{"formula": "orthorhombic PdGeS3", "sg": "Cmc21", "case": "2D form, 2 layers thick", "xc": "HLE16", "electron affinity (EA) [eV]": 6.4}
{"formula": "monoclinic Zr7CN6", "sg": "C2/m", "case": "neutral V_Zr center (site 3 of 4), 42-atom supercell, referenced to the pure elements", "xc": "DFT (PBEsol)", "defect formation energy [eV]": 3.6}